Calculated properties

| Compound | System | Functional | Remark | Electron affinity [eV] |
|---|---|---|---|---|
| germanium(II) sulfide (GeS) | nanosheet | rev-vdW-DF2 | - | 3.51 |
| SrBrI | nanosheet | DFT-PBEsol | doubtful | 2.29 |
| Mo₂SeS₃ | nanosheet | DFT-PBEsol | doubtful | 3.78 |
| PbBr2 | sheet | DFT-r2SCAN | - | 4.11 |
| W₃S₅Se | nanosheet, uniaxial strain εxx = +0.75%, x ∥ shortest lattice vector | DFT-r2SCAN | doubtful | 3.84 |
| Sb2S3 | sheet, +2% uniaxial strain in its plane, at right angles to a shortest lattice vector | DFT-HSE06 | - | 3.91 |
| SnScSbTe4 | sheet | DFT-HSE06 | doubtful: the step to a band edge, which was taken from another method's bands, may not hold here | 3.65 |
| HfSnS₂Se₂ | nanosheet | DFT-HSE06 | doubtful | 6.06 |
| molybdenum(IV) sulfide (MoS₂) | nanosheet, uniaxially strained in-plane by +1.5%, normal to a shortest lattice vector, remaining dimensions unchanged | DFT-PBE | - | 4.36 |
| SnGeSe₄ | nanosheet | HSE06@PBE | - | 5.36 |
| GeBiSbSe₄ | nanosheet | DFT (LDA) | doubtful | 5.89 |
| ZrPtS2Se2 | sheet | DFT-r2SCAN | doubtful | 5.28 |
| Sb8Se6Te5S | sheet, +1% biaxial strain in its plane | DFT (LDA) | doubtful | 4.30 |
| dibismuth tritelluride (Bi₂Te₃) | nanosheet | WC | - | 4.32 |
| AsSbSTe₂ | nanosheet | HSE03 | doubtful | 4.80 |
| SnZrS₄ | nanosheet | HSE06@PBE | - | 5.92 |
| Ti₂Se₃S | nanosheet, +4.5% in-plane biaxial strain | DFT-HSE06 | - | 5.34 |
| InGaS2 | sheet, on the lattice of InGaSe2 | DFT-r2SCAN | doubtful | 4.92 |
| Sb4Se3Te3 | sheet, +3% biaxial strain in its plane | LAK | doubtful | 4.35 |
| tungsten(IV) selenide (WSe₂) | nanosheet | revPBE | - | 3.52 |
| In3GaS4 | sheet | DFT-PBE | doubtful | 4.69 |
| HfTiS₄ | nanosheet, +1% in-plane biaxial strain | revTPSS | - | 5.64 |
| MoW₃Se₈ | nanosheet, +3% in-plane biaxial strain | LAK | - | 4.14 |
| HfZrS₄ | nanosheet, +3% in-plane uniaxial strain perpendicular to the shortest lattice vector | DFT-PBE | - | 5.21 |
| BO₂N | nanosheet, +0.5% in-plane uniaxial strain perpendicular to the shortest lattice vector | rev-vdW-DF2 | doubtful | 7.42 |
| SnGeSSe₃ | nanosheet | DFT-r2SCAN | doubtful | 5.71 |
| ZnBi2Te4 | sheet | DFT (LDA) | - | 4.63 |
| WMoSe₄ | nanosheet | LDA+SOC | - | 4.10 |
| bismuth trisulfide (Bi₂S₃) | nanosheet, uniaxial strain εxx = +1.5%, x ∥ shortest lattice vector | DFT-PBE | - | 5.43 |
| GeSnS₂Se₂ | nanosheet, uniaxial Δa/a0 = +2.4% at fixed transverse dimensions, with a the shortest lattice vector | DFT-PBEsol | - | 5.66 |
| SnZnS₂ | nanosheet, fixed SnZnSe₂ cell | DFT-PBE | doubtful | 4.77 |
| HfSeO | nanosheet | HSE06@PBE | doubtful | 1.97 |